First-principles data

When rhombohedral ZnHfF6 (R-3, No. 148) is calculated with DFT (PBEsol), the bulk elastic modulus is 6 GPa.

When monoclinic N2Se3O2 (C2/c, No. 15) is calculated with rVV10, the bulk elastic modulus is 21 GPa.

We ran DFT (PBEsol) on monoclinic In3GaN2As2 (Cm, No. 8) and found that its bulk elastic modulus is 88 GPa.

When tetragonal Zr2SiPTe2 (P-4m2, No. 115) is calculated with rev-vdW-DF2, the bulk elastic modulus is 51 GPa.

We ran DFT (PBEsol) on Pd2RhIn3 (P-3m1) and found that its bulk elastic modulus is 151 GPa.

When Mn2OsSn (F-43m) is calculated with PET-OMat-S (machine-learned potential), the bulk elastic modulus is 59 GPa.

We ran PET-OMAD-S (machine-learned potential) on tetragonal BaCa2La (P4/mmm, No. 123) and found that its bulk elastic modulus is 16 GPa.

When Li2PdH6 (Fm-3m) is calculated with PET-OMAD-S (machine-learned potential), the bulk elastic modulus is 27 GPa.

When monoclinic MgZnGe2As4 (Pc, No. 7) is calculated with PET-OMat-S (machine-learned potential), the bulk elastic modulus is 53 GPa.

We ran DFT (PBEsol) on tetragonal AgCo2BO4 (I-42m, No. 121) (remark: not the ground state) and found that its bulk elastic modulus is 174 GPa.

When monoclinic Rb2ThPbS4 (P2/m, No. 10) is calculated with DFT (PBEsol), the bulk elastic modulus is 40 GPa.

We ran SevenNet-0 (machine-learned potential) on trigonal RbLaPbF6 (P3, No. 143) and found that its bulk elastic modulus is 49 GPa.

We ran PET-OMAD-S (machine-learned potential) on rhombohedral Sc3Pb2 (R-3m, No. 166) and found that its bulk elastic modulus is 53 GPa.

When orthorhombic Cs2PtS2 (Immm, No. 71) is calculated with HSE12s+SOC, the bulk elastic modulus is 35 GPa.

When trigonal RaCd2Sb2 (P-3m1, No. 164) is calculated with PET-MAD-S 1.6 (machine-learned potential), the bulk elastic modulus is 40 GPa.

When monoclinic WAlO4 (C2/m, No. 12) is calculated with PET-OMAD-S (machine-learned potential), the bulk elastic modulus is 245 GPa.

When LiAgGa2Se4 (I-4) is calculated with MACE-MPA-0+D3(BJ) (machine-learned potential), the bulk elastic modulus is 45 GPa.

When tetragonal Cr4Zn (I4/m, No. 87) is calculated with MACE-MPA-0 (machine-learned potential), the bulk elastic modulus is 136 GPa.

We ran hybrid DFT (HSE06) on trigonal NiPtBi2 (P-3m1, No. 164) and found that its bulk elastic modulus is 110 GPa.

We ran SevenNet-0 (machine-learned potential) on Hf3Mn2Pd (P4/mmm) and found that its bulk elastic modulus is 158 GPa.

We ran DFT (r2SCAN) on rhombohedral Sc2SbSe (R-3m, No. 166) and found that its bulk elastic modulus is 76 GPa.

We ran DFT (r2SCAN) on monoclinic CaNi4S4O4 (C2/m, No. 12) and found that its bulk elastic modulus is 102 GPa.

We ran DFT (PBEsol) on Zn2Si (P-3m1) and found that its bulk elastic modulus is 93 GPa.

When trigonal Al2TaC3 (P-3m1, No. 164) is calculated with DFT (PBEsol), the bulk elastic modulus is 230 GPa.

When tetragonal Ba2Sr2As2O (I4/mmm, No. 139) is calculated with SevenNet-0 (machine-learned potential), the bulk elastic modulus is 41 GPa.

When orthorhombic BaCaMg (Imma, No. 74) is calculated with PET-MAD-S 1.6 (machine-learned potential), the bulk elastic modulus is 16 GPa.

When orthorhombic ScBa2TaO6 (Amm2, No. 38) is calculated with DFT (PBEsol), the bulk elastic modulus is 142 GPa.

We ran MACE-MPA-0 (machine-learned potential) on rhombohedral Ba2AgCu (R3m, No. 160) and found that its bulk elastic modulus is 12 GPa.

When rhombohedral YLiO2 (R-3m, No. 166) is calculated with MACE-MPA-0 (machine-learned potential), the bulk elastic modulus is 93 GPa.

When tetragonal CdHg2Zn2Se5 (I-4m2, No. 119) is calculated with DFT-LDA, the bulk elastic modulus is 62 GPa.

When monoclinic Sr2ScNbO6 (C2/m, No. 12) is calculated with MACE-MPA-0+D3(BJ) (machine-learned potential), the bulk elastic modulus is 150 GPa.

We ran PET-MAD-S 1.6 (machine-learned potential) on cubic Ti6MoSn (Pm-3, No. 200) and found that its bulk elastic modulus is 116 GPa.